Calculated properties

compound  space group  case  functional  remark  result
rhombohedral Al₆BP₇  No. 160  neutral vacancy on the aluminum sublattice (site 6 of 6), 56-atom cell, from the pure elements  DFT-LDA  doubtful: it includes the strain energy of another functional's geometry  formation enthalpy 4.6 eV
triclinic HfZrVTe₄Se₂  No. 1  -  HSE06+D3(BJ)  -  total magnetic moment per atom 0.2 μ_B/atom
orthorhombic HfPTe(100) surface  No. 71  10.8 Å film  HSEsol  -  ionization energy 4.7 eV
triclinic KZnB₃O₆  No. 2  neutral native zinc interstitial, 44-atom cell  r2SCAN0  -  calculated largest eigenvalue gap in the neighborhood of the Fermi level 4.470 eV; calculated energy gap between occupied and unoccupied states 4.470 eV